Relaxed structures from a DFT study of these cases:
- the etch step (*Ge)(*GeH)GeF2 + F2(g) → (*GeH)GeF3 + *GeF (F2 breaking the Ge-Ge back bond; once the site has reacted with 1 HF) on Ge(110), with one H on each top Ge atom
- the etch step F2(g) → F (on a further Ge) + F (on a further H), with the surface's Ge-Ge and Ge-H parted, which frees HF, with the surface's Ge-Ge formed (the first reaction of F2 near the Ge-Ge back bond of (*Ge)(*GeH)GeF2; once the site has reacted with 1 HF) on Ge(110), with one H on each top Ge atom

They can include metastable forms, forms that only their symmetry keeps from distorting, and reference structures, such as a clean host or a free molecule. Many lattices were held, and may come from another functional. Learned potentials proposed many of the starting structures, and made any amorphous part.

A slab (4 F, 60 Ge and 24 H atoms), relaxed in r2SCAN+rVV10 with the first 24 atoms held:
88
Lattice="11.9997 0 0 0 11.3135 0 0 0 27.5" pbc="T T F"
H 2 0.518 6
H 6 0.518 6
H 10 0.518 6
H 0 3.724 6
H 4 3.724 6
H 8 3.724 6
H 2 6.175 6
H 6 6.175 6
H 10 6.175 6
H 0 9.381 6
H 4 9.381 6
H 8 9.381 6
Ge 2 1.414 7.253
Ge 6 1.414 7.253
Ge 10 1.414 7.253
Ge 0 2.828 7.253
Ge 4 2.828 7.253
Ge 8 2.828 7.253
Ge 2 7.071 7.253
Ge 6 7.071 7.253
Ge 10 7.071 7.253
Ge 0 8.485 7.253
Ge 4 8.485 7.253
Ge 8 8.485 7.253
Ge 6 -0.001 9.241
Ge 9.992 0.005 9.238
Ge 0.002 4.237 9.232
Ge 4.005 4.243 9.24
Ge 7.999 4.239 9.245
Ge 1.998 5.657 9.235
Ge 6.003 5.659 9.238
Ge 10.004 5.651 9.232
Ge 4.001 9.903 9.232
Ge 8.002 9.897 9.244
Ge 11.988 9.908 9.231
Ge 1.998 11.307 9.234
Ge 2.001 1.397 11.232
Ge 6 1.407 11.249
Ge 9.997 1.402 11.245
Ge 0.005 2.813 11.22
Ge 3.991 2.82 11.235
Ge 8 2.817 11.244
Ge 1.977 7.109 11.199
Ge 6.009 7.078 11.226
Ge 10.008 7.057 11.226
Ge 3.999 8.486 11.219
Ge 8.018 8.478 11.24
Ge 11.984 8.52 11.235
Ge 0.018 4.232 13.197
Ge 7.965 4.238 13.234
Ge 3.951 4.304 13.171
Ge 10.005 5.61 13.197
Ge 1.964 5.716 13.181
Ge 5.973 5.664 13.212
Ge 3.977 9.855 13.246
Ge 11.998 9.932 13.247
Ge 5.999 11.215 13.19
Ge 2.025 0.017 13.254
Ge 9.985 0.015 13.266
Ge 8.033 9.831 13.282
Ge 2.054 1.454 15.233
Ge 10.047 1.464 15.238
Ge 0.044 2.826 15.181
Ge 5.98 7.038 15.216
Ge 10.026 7.004 15.172
Ge 1.969 7.103 15.191
Ge 3.994 8.446 15.232
Ge 11.969 8.471 15.193
Ge 6.454 1.026 15.316
Ge 8.055 2.885 15.275
Ge 3.695 3.24 15.327
Ge 8.021 8.352 15.251
H 5.097 2.998 15.914
F 7.567 11.216 16.108
H 3.068 4.3 16.257
H 0.051 3.753 16.423
H 5.944 6.096 16.445
H 10.09 6.092 16.423
H 1.915 6.2 16.444
H 2.063 0.582 16.506
H 10.111 0.59 16.506
F 5.163 0.725 16.484
H 7.982 3.771 16.538
H 11.934 9.349 16.468
H 3.984 9.371 16.467
H 8.094 9.093 16.592
F 5.721 10.345 18.195
F 5.938 9.329 19.15

A slab (4 F, 60 Ge and 24 H atoms), relaxed in r2SCAN+rVV10 with the first 24 atoms held:
88
Lattice="11.9997 0 0 0 11.3135 0 0 0 27.5" pbc="T T F"
H 2 0.518 6
H 6 0.518 6
H 10 0.518 6
H 0 3.724 6
H 4 3.724 6
H 8 3.724 6
H 2 6.175 6
H 6 6.175 6
H 10 6.175 6
H 0 9.381 6
H 4 9.381 6
H 8 9.381 6
Ge 2 1.414 7.253
Ge 6 1.414 7.253
Ge 10 1.414 7.253
Ge 0 2.828 7.253
Ge 4 2.828 7.253
Ge 8 2.828 7.253
Ge 2 7.071 7.253
Ge 6 7.071 7.253
Ge 10 7.071 7.253
Ge 0 8.485 7.253
Ge 4 8.485 7.253
Ge 8 8.485 7.253
Ge 9.992 0.005 9.238
Ge 0.002 4.237 9.232
Ge 4.005 4.242 9.241
Ge 7.999 4.239 9.246
Ge 1.998 5.657 9.235
Ge 6.003 5.658 9.238
Ge 10.005 5.651 9.231
Ge 4.001 9.904 9.233
Ge 8.002 9.897 9.245
Ge 11.989 9.909 9.231
Ge 1.999 11.307 9.234
Ge 6 11.312 9.241
Ge 2.001 1.398 11.232
Ge 6 1.405 11.249
Ge 9.996 1.402 11.247
Ge 0.004 2.813 11.218
Ge 3.992 2.82 11.236
Ge 7.998 2.818 11.245
Ge 1.979 7.109 11.2
Ge 6.01 7.078 11.227
Ge 10.009 7.058 11.224
Ge 4.002 8.486 11.221
Ge 8.018 8.479 11.241
Ge 11.986 8.52 11.236
Ge 0.022 4.233 13.194
Ge 7.968 4.241 13.234
Ge 3.958 4.302 13.175
Ge 10.009 5.61 13.194
Ge 1.969 5.713 13.182
Ge 5.976 5.667 13.217
Ge 3.977 9.853 13.249
Ge 11.997 9.932 13.248
Ge 6 11.214 13.192
Ge 2.025 0.015 13.253
Ge 9.985 0.016 13.268
Ge 8.033 9.828 13.285
Ge 2.054 1.452 15.231
Ge 10.051 1.468 15.239
Ge 0.048 2.829 15.179
Ge 5.981 7.038 15.225
Ge 10.029 6.999 15.172
Ge 1.969 7.099 15.193
Ge 3.992 8.444 15.237
Ge 11.97 8.469 15.192
Ge 6.465 1.026 15.315
Ge 8.06 2.891 15.276
Ge 3.696 3.236 15.33
Ge 8.024 8.349 15.255
H 5.09 2.99 15.932
F 7.596 11.218 16.088
H 3.059 4.296 16.252
H 0.058 3.756 16.42
H 5.944 6.091 16.45
H 10.101 6.082 16.418
H 1.908 6.192 16.443
H 2.059 0.58 16.504
H 10.119 0.599 16.51
F 5.193 0.717 16.499
H 7.985 3.775 16.54
H 11.935 9.346 16.468
H 3.974 9.372 16.469
H 8.105 9.093 16.593
F 5.878 10.138 18.074
F 6.067 9.015 18.904

A slab (4 F, 60 Ge and 24 H atoms), relaxed in r2SCAN+rVV10 with the first 24 atoms held:
88
Lattice="11.9997 0 0 0 11.3135 0 0 0 27.5" pbc="T T F"
H 2 0.518 6
H 6 0.518 6
H 10 0.518 6
H 0 3.724 6
H 4 3.724 6
H 8 3.724 6
H 2 6.175 6
H 6 6.175 6
H 10 6.175 6
H 0 9.381 6
H 4 9.381 6
H 8 9.381 6
Ge 2 1.414 7.253
Ge 6 1.414 7.253
Ge 10 1.414 7.253
Ge 0 2.828 7.253
Ge 4 2.828 7.253
Ge 8 2.828 7.253
Ge 2 7.071 7.253
Ge 6 7.071 7.253
Ge 10 7.071 7.253
Ge 0 8.485 7.253
Ge 4 8.485 7.253
Ge 8 8.485 7.253
Ge 6.015 0.007 9.25
Ge 0.015 4.219 9.242
Ge 4.01 4.234 9.23
Ge 2.002 5.649 9.228
Ge 6.014 5.641 9.223
Ge 10.013 5.645 9.242
Ge 3.997 9.933 9.198
Ge 11.972 9.919 9.237
Ge 1.988 11.31 9.235
Ge 9.971 0.033 9.259
Ge 8.007 4.231 9.262
Ge 8.004 9.894 9.252
Ge 4.012 8.5 11.142
Ge 0.026 2.773 11.223
Ge 4.006 2.791 11.207
Ge 1.985 7.113 11.178
Ge 5.995 7.079 11.183
Ge 10.005 7.059 11.236
Ge 11.991 8.513 11.231
Ge 2.039 1.338 11.275
Ge 6.026 1.405 11.278
Ge 9.979 1.439 11.284
Ge 7.963 2.909 11.344
Ge 8.014 8.473 11.251
Ge 3.9 4.318 13.081
Ge 1.901 5.673 13.126
Ge 11.952 4.214 13.168
Ge 9.966 5.632 13.227
Ge 4.127 9.721 13.249
Ge 6.061 11.204 13.229
Ge 10.056 0.008 13.273
Ge 5.733 5.911 13.305
Ge 8.109 9.832 13.298
Ge 0.07 9.889 13.264
Ge 2.125 11.22 13.306
Ge 7.817 4.405 13.37
Ge 4.542 7.777 14.754
Ge 2.223 6.991 15.149
Ge 2.045 1.437 15.215
Ge 10.053 1.475 15.234
Ge 0.051 2.833 15.153
Ge 3.739 3.16 15.182
Ge 10.233 6.988 15.212
Ge 0.23 8.424 15.213
Ge 8.048 2.89 15.317
Ge 6.426 1.032 15.371
H 5.208 2.715 15.42
Ge 8.424 8.6 15.413
F 7.477 11.171 16.182
H 3.478 4.149 16.336
H 0.097 3.752 16.399
H 2.129 6.069 16.387
H 10.238 6.057 16.449
Ge 6.31 7.883 16.424
H 9.066 9.57 16.422
H 10.092 0.625 16.52
H 0.188 9.297 16.489
F 3.578 9.966 16.491
H 2.033 0.684 16.557
F 5.127 0.69 16.573
H 8 3.687 16.642
H 4.222 10.635 16.68
H 6.39 6.503 17.12
F 5.986 9.01 17.74

A slab (4 F, 60 Ge and 24 H atoms), relaxed in r2SCAN+rVV10 with the first 24 atoms held:
88
Lattice="11.9997 0 0 0 11.3135 0 0 0 27.5" pbc="T T F"
H 2 0.518 6
H 6 0.518 6
H 10 0.518 6
H 0 3.724 6
H 4 3.724 6
H 8 3.724 6
H 2 6.175 6
H 6 6.175 6
H 10 6.175 6
H 0 9.381 6
H 4 9.381 6
H 8 9.381 6
Ge 2 1.414 7.253
Ge 6 1.414 7.253
Ge 10 1.414 7.253
Ge 0 2.828 7.253
Ge 4 2.828 7.253
Ge 8 2.828 7.253
Ge 2 7.071 7.253
Ge 6 7.071 7.253
Ge 10 7.071 7.253
Ge 0 8.485 7.253
Ge 4 8.485 7.253
Ge 8 8.485 7.253
Ge 9.993 0.006 9.238
Ge 0.001 4.235 9.233
Ge 4.002 4.24 9.244
Ge 7.997 4.241 9.244
Ge 1.996 5.656 9.235
Ge 6 5.657 9.237
Ge 10.005 5.651 9.233
Ge 4.001 9.903 9.232
Ge 8.003 9.897 9.245
Ge 11.989 9.909 9.231
Ge 1.999 11.308 9.235
Ge 6.001 11.312 9.239
Ge 2.003 1.398 11.234
Ge 6.004 1.406 11.246
Ge 9.998 1.402 11.247
Ge 0.006 2.813 11.223
Ge 3.994 2.82 11.243
Ge 8.002 2.82 11.245
Ge 1.978 7.105 11.201
Ge 6.009 7.075 11.226
Ge 10.012 7.057 11.228
Ge 4 8.484 11.219
Ge 8.019 8.474 11.238
Ge 11.988 8.52 11.238
Ge 0.021 4.232 13.201
Ge 7.969 4.241 13.236
Ge 3.965 4.302 13.183
Ge 10.011 5.613 13.204
Ge 1.973 5.71 13.185
Ge 5.98 5.67 13.219
Ge 3.98 9.851 13.245
Ge 6.006 11.205 13.178
Ge 2.032 0.02 13.259
Ge 9.986 0.013 13.266
Ge 8.039 9.822 13.281
Ge 0.002 9.935 13.251
Ge 2.057 1.461 15.236
Ge 10.041 1.463 15.237
Ge 0.039 2.824 15.185
Ge 5.986 7.041 15.225
Ge 10.032 7.006 15.18
Ge 1.973 7.105 15.193
Ge 3.998 8.446 15.235
Ge 11.975 8.475 15.197
Ge 6.448 1.018 15.298
Ge 8.046 2.883 15.273
Ge 8.028 8.356 15.261
Ge 3.684 3.261 15.351
H 5.06 3.051 16.005
F 7.54 11.217 16.127
H 2.997 4.326 16.23
F 5.119 0.731 16.427
H 0.043 3.75 16.427
H 5.946 6.091 16.449
H 10.099 6.093 16.43
H 2.059 0.584 16.506
H 10.099 0.589 16.506
H 7.969 3.761 16.541
H 1.917 6.21 16.452
H 11.956 9.348 16.476
H 3.987 9.381 16.462
H 8.108 9.1 16.6
F 5.628 10.382 18.22
F 5.774 9.372 19.192

A slab (4 F, 60 Ge and 24 H atoms), relaxed in r2SCAN+rVV10 with the first 24 atoms held:
88
Lattice="11.9997 0 0 0 11.3135 0 0 0 27.5" pbc="T T F"
H 2 0.518 6
H 6 0.518 6
H 10 0.518 6
H 0 3.724 6
H 4 3.724 6
H 8 3.724 6
H 2 6.175 6
H 6 6.175 6
H 10 6.175 6
H 0 9.381 6
H 4 9.381 6
H 8 9.381 6
Ge 2 1.414 7.253
Ge 6 1.414 7.253
Ge 10 1.414 7.253
Ge 0 2.828 7.253
Ge 4 2.828 7.253
Ge 8 2.828 7.253
Ge 2 7.071 7.253
Ge 6 7.071 7.253
Ge 10 7.071 7.253
Ge 0 8.485 7.253
Ge 4 8.485 7.253
Ge 8 8.485 7.253
Ge 9.993 0.006 9.238
Ge 0.002 4.235 9.233
Ge 4.003 4.24 9.244
Ge 7.998 4.241 9.244
Ge 1.997 5.656 9.236
Ge 6.001 5.658 9.238
Ge 10.006 5.65 9.232
Ge 4.001 9.903 9.233
Ge 8.002 9.898 9.244
Ge 11.989 9.909 9.231
Ge 1.999 11.308 9.235
Ge 6 11.312 9.239
Ge 2.002 1.399 11.234
Ge 6.002 1.408 11.245
Ge 9.997 1.403 11.246
Ge 0.005 2.814 11.222
Ge 3.992 2.821 11.243
Ge 8.001 2.82 11.244
Ge 1.978 7.106 11.202
Ge 6.007 7.077 11.226
Ge 10.01 7.057 11.226
Ge 3.998 8.486 11.22
Ge 8.018 8.474 11.237
Ge 11.986 8.52 11.237
Ge 0.02 4.234 13.2
Ge 7.968 4.243 13.234
Ge 3.962 4.301 13.184
Ge 10.01 5.614 13.201
Ge 1.971 5.713 13.188
Ge 5.978 5.669 13.216
Ge 3.977 9.855 13.245
Ge 11.999 9.935 13.248
Ge 6.003 11.206 13.175
Ge 2.026 0.021 13.257
Ge 9.983 0.014 13.265
Ge 8.036 9.824 13.279
Ge 2.05 1.458 15.236
Ge 10.036 1.464 15.236
Ge 0.035 2.825 15.183
Ge 5.985 7.041 15.22
Ge 10.032 7.007 15.178
Ge 1.972 7.109 15.195
Ge 3.998 8.449 15.234
Ge 11.973 8.478 15.195
Ge 6.443 1.021 15.294
Ge 8.041 2.884 15.271
Ge 8.026 8.355 15.255
Ge 3.677 3.259 15.352
H 5.051 3.051 16.008
F 7.531 11.216 16.125
H 2.989 4.328 16.227
F 5.116 0.734 16.424
H 0.039 3.751 16.426
H 5.945 6.095 16.446
H 10.097 6.094 16.427
H 2.053 0.582 16.506
H 10.097 0.588 16.504
H 7.964 3.761 16.54
H 1.915 6.214 16.454
H 3.992 9.379 16.466
H 11.943 9.355 16.47
H 8.103 9.102 16.593
F 5.641 10.44 18.239
F 5.818 9.466 19.243

A slab (4 F, 60 Ge and 24 H atoms), relaxed in r2SCAN+rVV10 with the first 24 atoms held:
88
Lattice="11.9997 0 0 0 11.3135 0 0 0 25" pbc="T T F"
H 2 0.518 6
H 6 0.518 6
H 10 0.518 6
H 0 3.724 6
H 4 3.724 6
H 8 3.724 6
H 2 6.175 6
H 6 6.175 6
H 10 6.175 6
H 0 9.381 6
H 4 9.381 6
H 8 9.381 6
Ge 2 1.414 7.253
Ge 6 1.414 7.253
Ge 10 1.414 7.253
Ge 0 2.828 7.253
Ge 4 2.828 7.253
Ge 8 2.828 7.253
Ge 2 7.071 7.253
Ge 6 7.071 7.253
Ge 10 7.071 7.253
Ge 0 8.485 7.253
Ge 4 8.485 7.253
Ge 8 8.485 7.253
Ge 1.995 0.002 9.239
Ge 9.995 0.004 9.237
Ge 0.005 4.239 9.239
Ge 3.996 4.244 9.241
Ge 10.008 5.649 9.236
Ge 1.999 5.663 9.241
Ge 5.997 5.653 9.237
Ge 3.993 9.897 9.242
Ge 8.003 9.895 9.239
Ge 11.992 9.902 9.238
Ge 5.997 11.304 9.222
Ge 8 4.244 9.251
Ge 1.999 1.416 11.236
Ge 5.992 1.427 11.196
Ge 10.001 1.415 11.235
Ge 3.989 2.841 11.247
Ge 11.998 2.838 11.247
Ge 10.016 7.038 11.245
Ge 1.987 7.086 11.232
Ge 6 7.06 11.234
Ge 8.02 8.446 11.21
Ge 4.003 8.488 11.246
Ge 11.993 8.5 11.24
Ge 7.997 2.825 11.259
Ge 6.058 11.193 13.075
Ge 2.024 0.017 13.239
Ge 3.957 4.274 13.229
Ge 1.965 5.687 13.229
Ge 8.056 9.825 13.215
Ge 0.016 9.92 13.234
Ge 9.999 11.308 13.219
Ge 7.937 4.244 13.267
Ge 11.985 4.23 13.263
Ge 9.976 5.645 13.271
Ge 5.959 5.68 13.254
Ge 3.995 9.883 13.267
F 6.281 0.954 14.488
Ge 2.044 1.416 15.23
Ge 10.043 1.371 15.219
Ge 0.031 2.759 15.219
Ge 1.983 7.104 15.219
Ge 5.995 7.086 15.248
Ge 10.013 7.108 15.236
Ge 0.001 8.506 15.21
Ge 7.997 8.47 15.24
Ge 3.795 3.074 15.328
Ge 3.997 8.471 15.257
Ge 8.34 3.084 15.396
H 5.159 2.489 15.67
H 9.063 4.184 16.225
H 3.396 4.101 16.402
H 2.05 0.508 16.479
H 10.012 0.47 16.472
H 11.996 3.657 16.478
H 1.947 6.198 16.472
H 6.005 6.152 16.48
H 10.065 6.239 16.513
H 3.989 9.394 16.497
H 7.99 9.426 16.454
H 11.998 9.415 16.462
Ge 6.95 2.395 17.259
F 6.075 0.908 17.364
F 5.888 3.565 17.974
F 8.147 2.168 18.497

A slab (4 F, 60 Ge and 24 H atoms), relaxed in r2SCAN+rVV10 with the first 24 atoms held:
88
Lattice="11.9997 0 0 0 11.3135 0 0 0 25" pbc="T T F"
H 2 0.518 6
H 6 0.518 6
H 10 0.518 6
H 0 3.724 6
H 4 3.724 6
H 8 3.724 6
H 2 6.175 6
H 6 6.175 6
H 10 6.175 6
H 0 9.381 6
H 4 9.381 6
H 8 9.381 6
Ge 2 1.414 7.253
Ge 6 1.414 7.253
Ge 10 1.414 7.253
Ge 0 2.828 7.253
Ge 4 2.828 7.253
Ge 8 2.828 7.253
Ge 2 7.071 7.253
Ge 6 7.071 7.253
Ge 10 7.071 7.253
Ge 0 8.485 7.253
Ge 4 8.485 7.253
Ge 8 8.485 7.253
Ge 9.996 0.006 9.24
Ge 4 4.246 9.242
Ge 11.997 4.239 9.24
Ge 1.994 5.657 9.235
Ge 6.005 5.659 9.24
Ge 10.001 5.664 9.245
Ge 3.999 9.894 9.236
Ge 11.988 9.903 9.236
Ge 1.999 11.306 9.238
Ge 6.003 11.293 9.208
Ge 8.003 4.243 9.252
Ge 8.009 9.89 9.252
Ge 2.01 1.4 11.236
Ge 5.995 1.406 11.175
Ge 10.005 1.405 11.248
Ge 0.012 2.818 11.235
Ge 3.995 2.828 11.237
Ge 7.997 2.807 11.248
Ge 1.973 7.1 11.206
Ge 6.016 7.073 11.237
Ge 4 8.471 11.225
Ge 11.987 8.516 11.247
Ge 9.997 7.059 11.259
Ge 8.007 8.506 11.283
Ge 5.988 11.209 13.083
Ge 0.034 4.221 13.23
Ge 3.956 4.292 13.191
Ge 10.003 5.584 13.231
Ge 1.977 5.717 13.196
Ge 5.967 5.664 13.234
Ge 3.978 9.847 13.245
Ge 0.014 9.938 13.249
Ge 2.043 0.024 13.261
Ge 10.008 0.022 13.266
Ge 7.939 4.21 13.258
Ge 8.038 9.875 13.348
F 5.777 1.161 14.371
Ge 10.132 1.442 15.242
Ge 0.126 2.803 15.215
Ge 5.996 7.046 15.234
Ge 10.047 7.01 15.188
Ge 1.989 7.117 15.205
Ge 11.986 8.482 15.193
Ge 2.146 1.44 15.256
Ge 8.041 8.357 15.281
Ge 4.016 8.464 15.251
Ge 8.251 2.99 15.376
Ge 3.763 3.245 15.358
H 5.165 3.128 15.958
F 7.309 11.138 16.067
H 3.032 4.293 16.23
H 2.135 0.544 16.512
H 10.117 0.544 16.497
H 0.084 3.728 16.456
H 8.568 4.039 16.466
H 5.963 6.101 16.461
H 10.129 6.133 16.459
H 1.925 6.214 16.456
H 4.024 9.402 16.478
H 11.943 9.361 16.466
Ge 6.874 1.42 16.633
H 8.135 9.096 16.622
F 5.25 1.092 17.144
F 7.66 1.434 18.188
